amorphous Al2O3 bearing 7.2 OH groups per square nanometer, Cl atom (bonded to Ta; accepting an H bond from O; one of 4 alike) of intact adsorbed TaCl5, at a coverage of 0.90/nm²; r²SCAN+rVV10 (remark: one small patch, and a learned potential made the glass; the surface is metastable, as it has a lower form; a bond of the surface opens); r(Cl-Ta) 2.49 Å; H···acceptor distance of the hydrogen bond accepted from O 1.96 Å; height along the surface normal, measured from the adsorbate-free slab's topmost heavy atom 0.3 Å
adsorbate-free Cu(111), Cl atom (bonded to Ta) of intact adsorbed TaCl5, at a coverage of 1.14/nm²; r²SCAN+rVV10; r(Cl-Ta) 2.33 Å; height along the surface normal, measured from the adsorbate-free slab's topmost heavy atom 4.7 Å